Relaxed structures from a DFT study of the step O-SiMe3* + SiH2Cl2 → O-SiH2Cl* + SiMe3Cl (earlier: SiMe3(NMe2) binds at O-H and loses NMe2 as HNMe2) on α-cristobalite SiO2(101) with 4.9 single silanols per nm²

They can include metastable forms, forms that only their symmetry keeps from distorting, and reference structures, such as a clean host or a free molecule. Many lattices were held, and may come from another functional. Learned potentials proposed many of the starting structures, and made any amorphous part.

A slab (1 Cl, 17 H, 64 O and 33 Si atoms), relaxed in r2SCAN+rVV10 with the first 40 atoms held:
115
Lattice="12.8567 0 0 -2.0524 12.6918 0 0 0 20" pbc="T T F"
H 7.08 2.814 4.75
H 3.353 5.987 4.75
H -0.375 9.16 4.75
H 8.755 12.333 4.75
H 1.73 0.184 5.224
H 10.859 3.357 5.224
H 7.132 6.53 5.224
H 3.405 9.703 5.224
O 5.86 1.102 6.082
Si 6.589 2.542 6.105
O 2.133 4.275 6.082
Si 2.862 5.715 6.105
O 11.262 7.448 6.082
Si -0.866 8.888 6.105
O 7.535 10.621 6.082
Si 8.264 12.061 6.105
O 9.266 0.518 6.524
O 5.539 3.691 6.524
O 1.812 6.864 6.524
O 10.942 10.037 6.524
Si 2.254 0.294 6.593
O 0 2.816 6.648
Si 11.383 3.467 6.593
O 9.129 5.989 6.648
Si 7.656 6.64 6.593
O 5.402 9.162 6.648
Si 3.929 9.813 6.593
O 1.675 12.335 6.648
O 2.383 1.84 7.04
O 11.512 5.013 7.04
O 7.785 8.186 7.04
O 4.058 11.358 7.04
Si 5.232 0.017 7.095
Si 1.505 3.19 7.095
Si 10.634 6.363 7.095
Si 6.907 9.536 7.095
O 7.806 2.577 7.164
O 4.078 5.75 7.164
O 0.351 8.923 7.164
O 9.48 12.096 7.164
Si 9.104 1.719 7.602
O 10.409 2.673 7.617
Si 5.381 4.894 7.601
O 6.682 5.851 7.616
Si 1.651 8.065 7.605
O 2.953 9.021 7.617
Si 10.775 11.238 7.601
O -0.773 12.188 7.62
O 5.249 0.632 8.591
O 1.536 3.803 8.588
O 10.673 7.011 8.571
O 6.939 10.187 8.568
O 8.887 1.145 9.094
O 5.206 4.326 9.103
O 1.461 7.494 9.107
O 10.533 10.659 9.09
O 0.085 2.139 10.022
Si 0.884 3.547 10.039
O 9.26 5.305 9.97
Si 10.016 6.737 10.013
O 5.478 8.513 9.959
Si 6.269 9.928 10.007
O 1.743 11.689 10.039
Si 4.612 0.402 10.055
O 3.617 1.628 10.401
O -0.129 4.763 10.368
O 8.973 7.92 10.357
O 5.251 11.128 10.356
Si 9.402 1.33 10.618
Si 5.709 4.55 10.627
Si 1.945 7.689 10.642
Si 11.04 10.827 10.616
O 10.868 0.681 10.79
O -0.344 10.18 10.762
O 7.178 3.928 10.867
O 3.424 7.089 10.87
O 9.552 2.892 11.012
O 5.824 6.117 11.004
O 2.043 9.253 11.044
O -1.669 12.383 11.033
Si 12.4 1.07 11.119
Si 8.731 4.278 11.115
O 11.178 6.764 11.138
Si 4.969 7.483 11.108
O 7.432 9.923 11.132
Si 1.172 10.61 11.097
O 5.775 0.396 11.178
O 2.042 3.563 11.169
Si 3.401 2.768 11.535
Si -0.364 5.893 11.505
Si 8.738 9.046 11.5
Si 5.058 12.234 11.531
O 8.359 0.57 11.588
O 4.661 3.783 11.587
O 0.91 6.888 11.596
O 10.018 10.034 11.59
O -0.284 1.754 12.586
O 8.954 4.973 12.574
O 5.174 8.19 12.566
O 1.298 11.277 12.562
H 9.86 4.93 12.915
O -0.723 5.181 12.927
H 6.08 8.178 12.908
O 8.377 8.325 12.915
O 3.162 2.12 13.005
H 4.896 10.55 12.983
O 4.871 11.514 12.969
H -0.3 4.335 13.115
H 8.723 7.435 13.056
H 0.265 1.275 13.219
H 3.943 1.853 13.496
Si 1.034 11.439 14.144
Cl -0.942 11.923 14.468
H 1.854 12.543 14.668
H 1.279 10.173 14.855

A slab (1 Cl, 17 H, 64 O and 33 Si atoms), relaxed in rev-vdW-DF2 with the first 40 atoms held:
115
Lattice="12.8567 0 0 -2.0524 12.6918 0 0 0 20" pbc="T T F"
H 7.08 2.814 4.75
H 3.353 5.987 4.75
H -0.375 9.16 4.75
H 8.755 12.333 4.75
H 1.73 0.184 5.224
H 10.859 3.357 5.224
H 7.132 6.53 5.224
H 3.405 9.703 5.224
O 5.86 1.102 6.082
Si 6.589 2.542 6.105
O 2.133 4.275 6.082
Si 2.862 5.715 6.105
O 11.262 7.448 6.082
Si -0.866 8.888 6.105
O 7.535 10.621 6.082
Si 8.264 12.061 6.105
O 9.266 0.518 6.524
O 5.539 3.691 6.524
O 1.812 6.864 6.524
O 10.942 10.037 6.524
Si 2.254 0.294 6.593
O 0 2.816 6.648
Si 11.383 3.467 6.593
O 9.129 5.989 6.648
Si 7.656 6.64 6.593
O 5.402 9.162 6.648
Si 3.929 9.813 6.593
O 1.675 12.335 6.648
O 2.383 1.84 7.04
O 11.512 5.013 7.04
O 7.785 8.186 7.04
O 4.058 11.358 7.04
Si 5.232 0.017 7.095
Si 1.505 3.19 7.095
Si 10.634 6.363 7.095
Si 6.907 9.536 7.095
O 7.806 2.577 7.164
O 4.078 5.75 7.164
O 0.351 8.923 7.164
O 9.48 12.096 7.164
Si 9.105 1.714 7.623
O 10.419 2.673 7.648
Si 5.382 4.89 7.621
O 6.692 5.851 7.647
Si 1.652 8.061 7.627
O 2.963 9.022 7.649
Si 10.776 11.233 7.622
O -0.764 12.189 7.651
O 5.249 0.644 8.603
O 1.542 3.812 8.6
O 10.678 7.019 8.582
O 6.943 10.198 8.579
O 8.872 1.129 9.122
O 5.193 4.309 9.13
O 1.448 7.479 9.137
O 10.518 10.641 9.117
O 0.087 2.123 10.038
O 9.266 5.287 9.988
Si 10.01 6.739 10.031
O 5.48 8.5 9.976
Si 6.263 9.933 10.025
Si 4.603 0.407 10.077
Si 0.878 3.55 10.057
O 1.748 11.672 10.054
O 3.582 1.627 10.424
O -0.161 4.765 10.377
O 8.941 7.919 10.367
O 5.22 11.13 10.369
Si 11.052 10.799 10.649
Si 9.414 1.303 10.652
Si 5.723 4.528 10.66
Si 1.957 7.665 10.68
O 10.882 0.619 10.803
O -0.33 10.121 10.777
O 7.192 3.869 10.888
O 3.439 7.032 10.894
O 5.876 6.103 11.044
Si 12.414 1.046 11.15
O 9.601 2.871 11.057
Si 4.985 7.463 11.143
O 2.089 9.237 11.096
Si 1.185 10.589 11.132
O -1.623 12.362 11.076
O 5.766 0.424 11.22
O 2.028 3.59 11.213
Si 8.748 4.254 11.151
O 11.169 6.791 11.179
O 7.424 9.952 11.169
Si -0.379 5.887 11.542
Si 8.723 9.04 11.536
O 8.367 0.553 11.645
Si 3.386 2.769 11.581
O 4.668 3.775 11.642
O 10.027 10.014 11.646
Si 5.041 12.228 11.572
O 0.917 6.871 11.655
O 12.57 1.745 12.627
O 8.956 4.963 12.621
O 5.179 8.181 12.611
O 1.287 11.277 12.602
H 9.874 4.925 12.964
O -0.762 5.157 12.966
H 6.096 8.164 12.958
O 8.335 8.302 12.953
H 4.884 10.515 13.02
O 4.828 11.49 13.012
O 3.138 2.117 13.062
H -0.345 4.294 13.144
H 8.678 7.398 13.086
H 0.235 1.244 13.282
H 3.93 1.87 13.567
Si 1.037 11.402 14.204
Cl -0.953 11.881 14.559
H 1.865 12.51 14.739
H 1.291 10.109 14.886

A slab (1 Cl, 17 H, 64 O and 33 Si atoms), relaxed in PBEsol with the first 40 atoms held:
115
Lattice="12.8567 0 0 -2.0524 12.6918 0 0 0 20" pbc="T T F"
H 7.08 2.814 4.75
H 3.353 5.987 4.75
H -0.375 9.16 4.75
H 8.755 12.333 4.75
H 1.73 0.184 5.224
H 10.859 3.357 5.224
H 7.132 6.53 5.224
H 3.405 9.703 5.224
O 5.86 1.102 6.082
Si 6.589 2.542 6.105
O 2.133 4.275 6.082
Si 2.862 5.715 6.105
O 11.262 7.448 6.082
Si -0.866 8.888 6.105
O 7.535 10.621 6.082
Si 8.264 12.061 6.105
O 9.266 0.518 6.524
O 5.539 3.691 6.524
O 1.812 6.864 6.524
O 10.942 10.037 6.524
Si 2.254 0.294 6.593
O 0 2.816 6.648
Si 11.383 3.467 6.593
O 9.129 5.989 6.648
Si 7.656 6.64 6.593
O 5.402 9.162 6.648
Si 3.929 9.813 6.593
O 1.675 12.335 6.648
O 2.383 1.84 7.04
O 11.512 5.013 7.04
O 7.785 8.186 7.04
O 4.058 11.358 7.04
Si 5.232 0.017 7.095
Si 1.505 3.19 7.095
Si 10.634 6.363 7.095
Si 6.907 9.536 7.095
O 7.806 2.577 7.164
O 4.078 5.75 7.164
O 0.351 8.923 7.164
O 9.48 12.096 7.164
Si 9.107 1.718 7.618
O 10.418 2.672 7.636
Si 5.385 4.893 7.616
O 6.69 5.853 7.634
Si 1.653 8.063 7.624
O 2.96 9.023 7.636
Si 10.776 11.235 7.617
O -0.766 12.187 7.639
O 5.239 0.61 8.613
O 1.536 3.791 8.604
O 10.681 7.017 8.577
O 6.947 10.187 8.578
O 8.881 1.164 9.126
O 5.218 4.335 9.133
O 1.471 7.507 9.145
O 10.515 10.668 9.117
O 9.265 5.286 9.97
Si 10.01 6.732 10.018
O 5.441 8.525 9.966
Si 6.256 9.934 10.016
Si 4.604 0.398 10.093
O 0.089 2.116 10.065
Si 0.885 3.534 10.065
O 1.712 11.691 10.11
O 8.944 7.909 10.348
O 5.244 11.153 10.347
O 3.62 1.646 10.428
O -0.147 4.751 10.381
Si 9.391 1.341 10.664
Si 5.712 4.575 10.668
Si 1.932 7.695 10.7
Si 11.011 10.813 10.66
O 10.857 0.674 10.838
O -0.372 10.152 10.804
O 7.181 3.948 10.946
O 3.417 7.101 10.963
O 9.555 2.9 11.091
O 5.833 6.147 11.05
O 2.023 9.258 11.136
O -1.686 12.363 11.118
O 5.764 0.397 11.233
Si 12.391 1.066 11.185
O 2.036 3.577 11.212
Si 8.743 4.302 11.169
O 11.17 6.782 11.157
Si 4.969 7.515 11.162
O 7.411 9.927 11.16
Si 1.134 10.613 11.178
Si -0.387 5.878 11.53
Si 8.705 9.015 11.52
O 8.348 0.576 11.641
Si 3.404 2.78 11.58
O 4.659 3.812 11.636
O 0.898 6.867 11.648
O 9.992 10.003 11.638
Si 5.053 12.221 11.567
O 9.007 5.051 12.608
O 5.231 8.248 12.608
O 12.564 1.767 12.654
O 1.217 11.28 12.654
H 9.948 5.029 12.901
O -0.801 5.153 12.944
H 6.172 8.225 12.901
O 8.308 8.25 12.917
H 8.608 7.32 12.994
H 4.935 10.482 12.973
O 4.876 11.458 12.992
O 3.168 2.136 13.061
H -0.423 4.266 13.103
H 0.237 1.259 13.301
H 3.965 1.869 13.548
Si 0.993 11.498 14.245
Cl -0.95 12.095 14.624
H 1.889 12.587 14.721
H 1.184 10.226 14.992
